With r²SCAN, we obtain for the (001) surface of YP (space group Fm-3m) (11.2 Å film) a theoretical E_gap of 0.00 eV. When bulk YP (Fm-3m) is measured, the band gap is 1.0 eV.
With HSE06, we obtain for VNbO5(010) surface (space group Cm, monoclinic) (film thickness 3.7 Å) a theoretical E_gap of 3.67 eV.
Calculations on ordered Sn0.5Si0.5O2 (space group I41/amd, tetragonal) with PBEsol yield a theoretical E_gap of 1.88 eV.
With HSE06, we obtain for a two-dimensional (2D) nanosheet of NbTeSe a theoretical E_gap of 0.00 eV.